[r2SCAN ΔSCF on r2SCAN+rVV10 geometries] Ru(0001), with a full layer of H in fcc hollows, N atom (bonded to 2 C and Hf; N-C 1.45 Å, N-Hf 2.14 Å) of intact adsorbed Hf(NMe2)4, coverage 0.99 per nm² (remark: its lab check passed, but had no case like this; partly dissociated, with a bond stretched by over 18%; a bond of the surface opens): N 1s core-level binding energy relative to EF (calibrated against one experimental peak) = 397.19 eV
[r2SCAN + T-matrix and Boltzmann transport] Ga1 In1 O4 Zn1 (R3m), Ge_In, single-mode RTA at T = 300 K, ordered approximant, net defect charge +1 e, 1×10²⁶ defects/m³, e-ph scattering omitted (remark: this method missed its lab check on dopants that give free carriers; the defect's scattering is probably a little low; the real, disordered material conducts heat much less well): frequency below which phonons carry 50% of the heat = 1.7 THz, phonon mean-free-path threshold below which 50% of heat conduction occurs = 220 nm
[r2SCAN on r2SCAN+rVV10 geometries] hydroxylated monoclinic HfO2(-111), with 2.3 terminal OH and 2.3 bridging OH per nm², surface Hf atom (bonded to 6 O, and to O of the adsorbate; 1.9 Å below the adsorbate-free surface's top heavy atom) beside the adsorbed product of the step O-Hf(C5H5)(NMe2)2* + O3 → O-Hf(C5H5)(NMe2)(NMeCH2-OOOH)* (earlier: HfCp(NMe2)3 binds at O-H and loses NMe2 as HNMe2), coverage 0.76 per nm² (remark: the product may have lower forms): ground-state Bader charge of Hf = 2.65 e, q_Bader(Hf) with the core hole (hole charge included) = 2.80 e
[CCSD(T)//ωB97X-D3(BJ)] gas-phase ion-pair formation e⁻ + P(OEt) → P⁻ + OEt⁺ (rearranged) + e⁻ (remark: not checked against measurements): Eth (thermochemical, 0 K) = 8.84 eV
[r2SCAN ΔSCF on HSE06+D3(BJ) geometries] monolayer WSe2 capped with amorphous HfO2, Se atom (bonded to 3 W at 2.52 to 2.56 Å; 3.0 Å from the defect's centre; 1.8 Å into the monolayer WSe2 from the interface) at a Se vacancy (charge -2; 1.6 Å into the monolayer WSe2 from the interface) in a stack (remark: atoms' shifts narrowly missed their lab check; one small model of the interface): Se 3d core-level shift relative to the same atom in the defect-free structure = -0.70 eV
[ωB97M-V//r2SCAN+rVV10] Si(100)-(2×1), with one Cl on each dimer atom, reaction Cl* + Si2H6 → H* + SiH2(SiH3)Cl, 1.18 nm² cell (remark: not checked against measurements): energy change of reaction from isolated reactants to adsorbed products = -0.19 eV, overall reaction energy, separated reactants to separated products = 0.00 eV, desorption energy of the gaseous by-product = 0.19 eV
[optB88-vdW//r2SCAN+rVV10] bare W(110), reaction [C2H5O]* + HfCp(NMe2)3 → NMe2* + [C2H5O]Hf(C5H5)(NMe2)2 (HfCp(NMe2)3 = (cyclopentadienyl)tris(dimethylamido)hafnium) at a full inhibitor layer of ethanol (bound by EtOH → C2H5O* + ½ H2; 6.7 per nm²), less one molecule per cell,, 1.48 nm² cell (remark: not checked against measurements; a structure isn't fully relaxed; from a constrained structure, not a true saddle; its electronic state is in doubt; the reference layer relaxed to a lower form): activation energy Ea referenced to the adsorbed state = 4.38 eV
[GGA-PBEsol] B20 CoSi, P_Co (remark: not checked against measurements): relaxation volume ΔV_rel = 7.4 Å^3, lower bound over defect orientations of the formation energy change per unit tensile biaxial strain in the (001) plane = -213 meV/%, max. slope of formation energy vs. (001) in-plane biaxial tensile strain across orientational variants of the defect = -82 meV/%, lowest slope of formation energy vs. tensile strain among defect orientations, uniaxial stress along [100] = -88 meV/%, dE_f/dε for uniaxial stress ∥ [100] (ε > 0 in tension, max. over orientations) = 6 meV/%
[B3LYP-D4/C-PCM with no outer waters] [NiCl3(OH)(H2O)]²⁻ anion in water, distorted trigonal bipyramidal, triplet (remark: a species may have a lower form): O–H bond length for the most positively charged H = 0.973 angstrom, vibrational ZPE = 102.7 kJ mol⁻¹, number of atoms directly bonded to the nickel atom = 5
[PBEsol on HSE06 geometries] β-Si3N4, As_N, charge -1, spin 1/2, on the N site with 3 Si at a mean 1.74 Å, about C1 symmetry, nucleus: Si with 4 N at 1.71 to 1.74 Å, 3.2 Å from the atom with the most spin (remark: this charge is never the stable one; the isotropic part lacks core polarization): isotropic HFCC of ²⁹Si = -122 MHz, ²⁹Si dipolar hyperfine coupling T (A∥ = a_iso + 2T) = -6.51 MHz
[HSE] sapphire (Al2O3), Nb_Al, Δμi = 0 for all elements, relative to the elemental phases (remark: a hybrid suits this metal reservoir poorly; not checked against measurements): ΔHf (EF = E_VBM + Eg/2) = 3.83 eV, ground-state defect charge for EF − EV = Eg/2 = 1 e, defect formation energy at the valence band maximum (q = +2) = -3.80 eV, defect formation energy at the valence band maximum (q = +1) = -0.23 eV, defect formation energy at the valence band maximum (q = 0) = 4.48 eV, defect formation energy at the valence band maximum (q = -1) = 10.64 eV
[r2SCAN+rVV10] Rh(111) with 4.0 Cl per nm² on its terrace, etch step *RhCl + *Cl → RhCl2(g) (the Rh is an adatom, and takes Cl from the terrace), 0.99 nm² cell (remark: r2SCAN+rVV10's magnetism here may be an artefact): r(Rh-Cl) at the TS, bond formed = 2.66 angstrom, Rh-Cl distance at the transition state, a bond that the reaction breaks, shorter of two = 2.40 angstrom, Rh–Cl distance at the saddle point, longer of two bonds broken by the reaction = 2.64 angstrom, lower-bound estimate of the imaginary harmonic frequency at the transition state = 83 1/cm
[r2SCAN+rVV10] otherwise H-covered Ge(110), reaction SiH2Cl2(g) → SiHCl2* + H* (dissociative adsorption) at two bonded surface atoms (bare Ge and bare Ge), 1.36 nm² cell: bond distance of the new Si-Ge bond in the product state = 2.40 angstrom, bond distance of the new H-Ge bond in the product state = 1.54 angstrom
[RPBE//rev-vdW-DF2] SiFI* -> SiF* + I* on IrSi(011) with Si termination, in the b < a < c setting (remark: not checked against measurements): reaction energy relative to isolated adsorbed species, without coadsorbate interactions = -0.07 eV
[r²SCAN] amorphous oxide of Ga and Zn in the atomic ratio 1:5, Zn atom (neighbours O at 1.97, 1.98, 1.98 and 2.00 Å; nearest metal Zn at 2.79 Å; 3.03 Å from the defect) at interstitial H (charge 0; as H on metal; nearest metals Zn at 1.7 Å, Zn at 1.7 Å, Ga at 2.9 Å, Zn at 3.0 Å and Zn at 3.1 Å) (remark: a learned potential made the glass; the structure isn't a minimum in HSE06; this form is never the stable one in HSE06): local s spin magnetization inside the PAW sphere = -0.002 electrons, on-site p spin magnetisation within the PAW radius = -0.001 electrons, spin-up minus spin-down d occupation in the atom's PAW sphere = 0.007 electrons
[ωB97M-V//ωB97X-D3(BJ)] gas-phase dissociation GeH2MeCl⁻ → GeH2Me⁻ + Cl (remark: not checked against measurements; the ion is at best metastable; a dipole-bound anion wouldn't show in this basis): ΔE_diss(0 K) = 2.82 eV
[r²SCAN] amorphous In-Zn oxide (In:Zn = 1:1), O atom (neighbours Zn at 1.98 Å (which has 4 O), Zn at 2.00 Å (4 O), Zn at 2.06 Å (4 O), In at 2.17 Å (5 O); 2.73 Å from the defect) at an O vacancy (charge 0; the missing O was bonded to 3 In; nearest metals In at 1.8 Å, In at 1.9 Å, In at 2.7 Å, Zn at 3.0 Å and Zn at 3.3 Å) (remark: such values missed their lab check; a learned potential made the glass): C_Q(¹⁷O) = -2.19 MHz, asymmetry ηQ of the quadrupole coupling tensor = 0.61
[transition-state theory on r2SCAN+rVV10 (no better than guessing on published processes)] bare Ru(0001) versus methylated amorphous SiO2 (a model of SiOCH), with 2.8 Si-CH3 and 1.4 OH per nm², initial uptake of tricarbonyl(trimethylenemethane)ruthenium after the inhibitor aniline (100 Pa; a layer with a one-molecule gap in each cell wherever it stays), precursor at 10 Pa (remark: this method missed its lab check on sticking probabilities; first steps on ideal surfaces, not a film's selectivity; one patch of a glass that a learned potential made; the limits are for a further step that takes 1 s or no time; the slab may have a lower form; this approach missed its lab check on selectivity; uptake on Ru(0001) may be too high; uptake on SiOCH is rough): lower limit of log10 r_uptake(Ru(0001)) − log10 r_uptake(SiOCH) at 250 °C = 9.7, lower limit of log10 r_uptake(Ru(0001)) − log10 r_uptake(SiOCH) at 350 °C = 8.9, upper bound for the uptake rate on Ru(0001) relative to that on SiOCH, as log10, at 250 °C = 11.1, upper bound for the uptake rate on Ru(0001) relative to that on SiOCH, as log10, at 350 °C = 12.2
[HSE06 ΔSCF on r2SCAN geometries] amorphous multicomponent oxide with In, Ga and Zn cations in a mole ratio of 3:1:2, In atom (neighbours O at 2.13, 2.18, 2.19 and 2.41 Å; H at 1.77 Å; nearest metal Zn at 3.23 Å; 1.77 Å from the defect) at an O vacancy holding one H (charge -1; as H on metal; the missing O was bonded to 2 In and 1 Ga; nearest metals In at 2.0 Å, In at 2.3 Å, Ga at 2.4 Å, Ga at 3.0 Å and Zn at 3.5 Å) (remark: not checked against measurements; a learned potential made the glass; metals trap two of the electrons, and in HSE06 such forms are almost never as stable as charge +1; without the cell's charged background, about 0.2 eV higher per unit of positive charge): In 3d XPS binding energy shift vs. the mean over In atoms in the defect-free film = 0.20 eV
[r²SCAN] S substituting for Al at the Σ5 (310)[001] symmetric tilt grain boundary in θ-CuAl2, most stable site, one solute atom per 0.91 nm²: d_min(S-Al) at the S solute = 2.37 angstrom, q_Bader of the S solute = -1.78 e, S solute Voronoi volume = 16.5 Å^3
[PBEsol on HSE06 geometries] bixbyite In2O3(001) capped with amorphous Al2O3, O vacancy with added 2 F (charge 0; 0.8 Å into the amorphous Al2O3 from the interface; nearest its centre are F at 0.9 Å, Al at 1.7 Å and F at 1.8 Å) in a stack (remark: atoms' shifts narrowly missed their lab check; one small model of the interface; includes a wider rearrangement of the stack): change in initial-state In 3d binding energy caused by the defect at one atom 2.8 Å from its centre = -0.01 eV, change in initial-state O 1s binding energy caused by the defect at one atom 2.9 Å from its centre = -0.09 eV, defect-induced Al 2p BE shift without final-state effects (one atom 3.1 Å from the defect center, lower signed value of the 2 site types there) = -0.14 eV, defect-induced chemical shift of the aluminum 2p binding energy (initial state, one atom, higher-valued of 2 environments at 3.1 Å from the defect centre) = 0.23 eV, change in initial-state O 1s binding energy caused by the defect at one atom 3.1 Å from its centre = 0.06 eV, change in initial-state Al 2p binding energy caused by the defect at one atom 3.2 Å from its centre = 0.05 eV
[RPBE on rescaled r2SCAN geometries] Si2 Ti1 (Fddd), mode I cleavage on (111), C54 phase, b < a < c, cleaved at the 0.28 Å interlayer spacing, both surfaces Si-terminated (remark: not checked against measurements): ideal work of separation to form two surfaces relaxed with (1×1) periodicity = 2.87 J m⁻²
[scalar-relativistic LDA] single gas-phase pair of neutral H and Re atoms, lowest electronic state found, head-on collision, vs. center-of-mass energy (remark: not checked against measurements; lacks spin-orbit coupling, which matters here): internuclear separation at closest approach for E = 1 eV = 1.161 angstrom, internuclear separation at closest approach for E = 3 eV = 1.091 angstrom, internuclear separation at closest approach for E = 10 eV = 0.945 angstrom, internuclear separation at closest approach for E = 30 eV = 0.759 angstrom, internuclear separation at closest approach for E = 100 eV = 0.545 angstrom
[r²SCAN] w-GaN, (0001) growth plane, -2% biaxial strain (remark: not checked against measurements): static dielectric constant perpendicular to c at fixed strain = 9.09, ε∥(0) for E ∥ c at fixed strain = 10.40
[ωB97M-V//ωB97X-D3(BJ)] the gas-phase dissociative electron attachment e⁻ + NH2I → NH2 + I⁻ (remark: not checked against measurements): Eth (thermochemical, 0 K) = -1.17 eV
[HSE06 on r2SCAN geometries] single interstitial Ru atom in a-Nb2O5, defect charge +3, EF at mid-gap, mean over cells (lowest-energy site in each) (remark: not checked against measurements; a learned potential made the glass; the glass settled further in some cells): E_sol (ref. free Ru atom) = -6.52 eV
[r2SCAN+rVV10] AlMe2(OiPr) adsorbed on fluorinated monoclinic ZrO2(-111), with 18.0 F per nm², molecular adsorbate, areal density 0.75 nm⁻² (remark: not checked against measurements; counts from the monomer, though the vapour can be largely dimers; the surface is metastable, as it has a lower form; a bond of the surface opens): adsorption energy (negative if bound) = -2.13 eV
[RPBE on r2SCAN geometries] N1 Ti1 (Fm-3m), vacancy-mediated Ni diffusion, N sublattice, paired with V_N, rich limits at the elemental references or the onset of spontaneous vacancy formation, other compounds not considered (remark: the same calculation in r2SCAN missed its lab check; diffusion in real samples may be far faster): activation energy of diffusion with equilibrium vacancies, Ti-rich = 2.42 eV, activation energy of diffusion with equilibrium vacancies, N-rich = 4.19 eV
[transition-state theory on ωB97M-V//r2SCAN+rVV10] amorphous SiO2 with 4.1 OH/nm², reaction O-H* + Ru(EtCp)2 → O-Ru(EtCp)* + EtCpH (Ru(EtCp)2 = bis(ethylcyclopentadienyl)ruthenium) at a full inhibitor layer of CF3COOH (bound by CF3COOH + OH* → C2O2F3* + H2O; 3.4 per nm²), less one molecule per cell,, A = 1.45 nm², P = 10 Pa (remark: not checked against measurements; an unconfirmed saddle; one patch of a glass that a learned potential made; the slab has a lower form; with estimated vibrations): Arrhenius activation energy of the reaction from the adsorbed state at 250 °C = 2.85 eV, base-10 logarithm of the unimolecular rate constant from the adsorbed state in s⁻¹ at 250 °C = -16.4, decadic logarithm of the reverse reaction rate constant, k in s⁻¹, at 250 °C = 6.1, log10 of the reaction probability at 250 °C = -26.7
[r2SCAN+rVV10] polar orthorhombic (Pca21) Hf0.5Zr0.5O2 with Al on 3.12% of the cation sites and F on 1.56% of the anion sites, stress-free, one quasi-random Zr16Hf15AlO63F cell: orientationally averaged static dielectric constant, clamped cell = 22.8, static k value along the long a-axis at fixed strain = 19.5, ε22(0), electronic plus ionic, at fixed strain = 24.5, static dielectric tensor component ε33 at fixed strain, with 3 along the polar axis c = 24.3
[r2SCAN-D4//ωB97X-D3(BJ)] gaseous IrOI2⁻, triplet, anion of: diiodooxoiridium (remark: the singlet is spin-contaminated, so the true gap is probably about twice this): ΔE_elec(singlet − triplet) = 0.25 eV
[transition-state theory on r2SCAN+rVV10] amorphous MoO3 with an OH density of 4.1 nm⁻², as a model of native Mo oxide, reaction O-H* + Mo(NtBu)2(NMe2)2 → O-Mo(NtBu)2(NMe2)* + HNMe2 (Mo(NtBu)2(NMe2)2 = bis(tert-butylimido)bis(dimethylamido)molybdenum), A = 1.46 nm², P = 10 Pa (remark: not checked against measurements; an upper limit; one patch of a glass that a learned potential made): Arrhenius activation energy for product desorption into the gas phase at 250 °C = 0.67 eV, log10 of the pre-exponential of the product desorption step in s⁻¹ at 250 °C = 17.3, log10 of the desorption rate constant of the gaseous product in s⁻¹ at 250 °C = 10.9